{"compound": "MgCdCu3Sn", "space_group": "P63mc", "method": "PET-OMAD-S (machine-learned potential)", "volume [Å³ per atom]": 15.9}
{"compound": "Al3Cu2Ni2", "space_group": "I4mm", "system": "-1.2% biaxial strain in the (001) plane", "method": "r²SCAN", "density of states within about 0.2 eV of the Fermi level [states/eV per atom]": 0.319, "energy relative to the unstrained cell [meV/atom]": 1.291, "mean in-plane stress, positive in tension [GPa]": -1.400}
{"compound": "NbTaPb4O9", "space_group": "P3c1", "method": "r²SCAN", "formation energy [eV per atom]": -2.09}
{"compound": "Ga4Cu4La3", "space_group": "I-43m", "method": "PET-OMat-S (machine-learned potential)", "formation energy [eV per atom]": -0.39}
{"compound": "AlHf4C2Se", "space_group": "P-6m2", "system": "+0.75% biaxial strain in the (0001) plane", "method": "SG4", "density of states within about 0.2 eV of the Fermi level [states/eV per atom]": 0.191, "energy relative to the unstrained cell [meV/atom]": 1.855, "mean in-plane stress, positive in tension [GPa]": 2.468}
{"compound": "hexagonal close-packed Al", "method": "HSE12s", "density of states within about 0.2 eV of the Fermi level [states/eV per atom]": 0.362, "mean Fermi velocity [10⁵ m/s]": 16.67}
{"compound": "Be4CsP3", "space_group": "P4/mmm", "method": "revTPSS", "volume [Å³ per atom]": 16.9}
{"compound": "HgPb4SSe4", "space_group": "I4/m", "method": "PET-MAD-S 1.6 (machine-learned potential)", "remark": "without LO-TO splitting", "highest zone-center phonon frequency [cm⁻¹]": 183}
{"compound": "HfSe2", "space_group": "R-3m", "method": "TPSS", "remark": "doubtful: it includes the strain energy of another functional's geometry", "formation energy [eV per atom]": -1.38}
{"compound": "H8Co3P2O12", "space_group": "P2_1/c", "method": "r2SCAN+rVV10", "net magnetic moment [μB per atom]": 0.36}
{"compound": "Co6PdMn5", "space_group": "Cmmm", "method": "MACE-MPA-0 (machine-learned potential)", "formation energy [eV per atom]": 0.02}
{"compound": "PtNi3Ti3Sb4", "space_group": "Cm", "method": "PBEsol", "mean electron effective mass [electron masses]": 0.83}
{"compound": "YGeNO2", "space_group": "Imma", "method": "TM", "formation energy [eV per atom]": -1.95}
{"compound": "NiCoZr", "space_group": "Cmcm", "system": "on the lattice of TaCoNi", "method": "r²SCAN", "mean distance to the nearest neighbour [Å]": 2.410, "mean distance from the Zr site to its 15 nearest neighbours [Å]": 2.809}
{"compound": "Na2PtO3", "space_group": "C2/m", "method": "PBEsol", "bulk modulus [GPa]": 105}
{"compound": "TiNb2GeC4", "space_group": "P3m1", "system": "on the lattice of Nb2TiSiC4", "method": "HSEsol+SOC", "calculated band gap [eV]": 0.00}
{"compound": "Ni2PtFeMn2", "space_group": "P4mm", "method": "MS1", "remark": "doubtful: it includes the strain energy of another functional's geometry", "formation energy [eV per atom]": -0.24}
{"compound": "MnZr2Si2", "space_group": "C2/m", "method": "MACE-MPA-0 (machine-learned potential)", "shear modulus (Hill average) [GPa]": 82.69, "Young's modulus (Hill average) [GPa]": 205.0, "Poisson's ratio (Hill average)": 0.240, "longitudinal speed of sound in a polycrystal [km/s]": 6.395, "transverse speed of sound in a polycrystal [km/s]": 3.741, "elastic Debye temperature [K]": 485.1}
{"compound": "Au2BaSi", "space_group": "P6_3/mmc", "method": "r²SCAN", "calculated band gap [eV]": 0.00}
{"compound": "LaBaNS", "space_group": "Pca2_1", "method": "r²SCAN", "volume [Å³ per atom]": 28.3}
{"compound": "KNbO3", "space_group": "Pm-3m", "system": "+2% uniaxial strain along [001]", "method": "HSE06+BSE", "reflectance at 589 nm [%]": 20.59, "refractive index at 589 nm": 2.661, "expt.": "unstrained KNbO3 (Amm2): refractive index = 2.33 (at 633 nm)"}
{"compound": "SnClF3", "space_group": "Cmcm", "system": "at 3 GPa", "method": "PBEsol+D3(BJ)", "hole mass (harmonic mean over directions) [m_e]": 3.086}
{"compound": "Pb2SiO4", "space_group": "Pnma", "method": "SCAN+rVV10", "remark": "doubtful: it includes the strain energy of another functional's geometry", "formation energy [eV per atom]": -2.05, "expt.": "Pb2SiO4 (phase not stated): formation enthalpy = -1363.1 kJ/mol (298 K)"}
{"compound": "CaFe2Si2", "space_group": "I4/mmm", "method": "r²SCAN", "density of states within about 0.2 eV of the Fermi level [states/eV per atom]": 0.438, "spin polarisation near the Fermi level [%]": 41.06, "largest spin moment on one atom [μB]": 2.284}